Calculated properties

Compound & Space group & Functional & V/N [Å³/atom] \\
\hline
TmNi3Ga2 & P6/mmm & r2SCAN & 14.4 \\